Task: estimate the r2SCAN+rVV10 result for the reaction O-H* + MoO2Br2 → O-MoO2Br* + HBr at a full inhibitor layer of aniline (bound by aniline + OH* → C6H6N* + H2O; 4.5 per nm²), less one molecule per cell, on amorphous Al2O3 with 7.2×10¹⁴ OH/cm² (1.11 nm² cell) (remark: not checked against measurements; from a constrained structure, not a true saddle; one patch of a glass that a learned potential made; the products lie above the transition state; the slab has a lower form).
Answer: TS energy relative to separated reactants 0.42 eV and transition-state destabilization by the inhibitor (positive if raised), inhibited minus uninhibited surface at their respective best sites 1.45 eV